Simulation summary

compound & case & method & remark & stable defect charge at E$_F$ − E$_V$ = 0, with E$_V$ that of a-Si$_3$N$_4$ [e] & q at E$_F$ = E$_{CBM}$ of amorphous Si$_3$N$_4$ [e] \\
\hline
W_Si in the vicinity of the SiO$_2$/Si$_3$N$_4$ heterointerface & 1.2 Å into the amorphous SiO2 from interface 2, at a site bonded to 1 N + 3 O & TASK & one site in one model; shallow levels aren't counted; includes a wider rearrangement of the stack & 1 & -2 \\